DFT results

According to SevenNet-l3i5 (machine-learned potential), Ba₃HfZr₂O₉ (barium hafnium zirconium oxide) (Cmmm) has a cell volume per atom of 15.2 Å³/atom.

At the TASK level, wurtzite silicon carbide (+2% biaxial strain in the (0001) plane) shows a theoretical bandgap energy of 3.20 eV. Experimentally, unstrained SiC (2H, P63mc) has a band gap of 3.2 eV.

At the PBEsol level, In₄As₃Sb (Cm) shows a density ρ of 5.614 g/cc, an average nearest-neighbor distance of 2.661 Å, an a of 16.25 Å, a lattice constant b of 4.377 Å, a cell length c of 7.572 Å and a lattice angle β of the conventional cell of 117.7 degrees.

At the PBE level, CsCa₂Nb₃O₁₀ (cesium calcium niobium oxide) (P4/mmm) shows a density ρ of 4.503 g/cc, an average nearest-neighbor distance of 2.081 Å, an a of 3.945 Å, a cell length c of 15.44 Å and a mean distance d_avg of the 8 nearest atoms from the Cs site of 3.255 Å.

At the LDA level, AgAlTe2 (I-42d) (+3% uniaxial strain along [100], other dimensions held) (remark: doubtful) shows an orientationally averaged electronic relative permittivity ε_r,∞ of 9.354 and a long-wavelength index of refraction (isotropic average) of 3.058.

According to GW (G₀W₀@PBE), ScAl3N4 (P3m1) (at 16 GPa) has a theoretical bandgap energy of 4.44 eV.

At the PBE level, orthorhombic BTO (+3% uniaxial strain along [100]) shows a longest Ti–X distance (X = first-shell neighbor) of 2.196 Å and a strain averaged over the two transverse directions of -1.224 %.

At the SevenNet-0 (machine-learned potential) level, Tl₂PbZnBr₆ (thallium lead zinc bromide) (P4/mmm) (at 1.5 GPa) shows a cell volume per atom of 34.2 Å³/atom.

According to r2SCANh, HFeO₂ (P1̄) (at 6 GPa) has a net magnetic moment μ of 0.00 μB per atom.

According to HSE06@PBE, HfSiC₂ (P3m1) (+0.75% shear strain between [1-100] and [0001]) has a theoretical bandgap energy of 1.88 eV.

According to PET-OMat-S (machine-learned potential), Zr₄Nb₂C₃N₃ (P3̄m1) (+1.2% uniaxial strain along [11-20]) has an E_strain of 1.949 meV/atom and a uniaxial stress σ (positive in tension) of 4.268 GPa.

At the LDA level, Al₄Ga₃As₇ (aluminum gallium arsenide) (R3m) (+0.75% shear strain between [1-100] and [0001]) shows an effective mass of electrons of 0.05 m_e.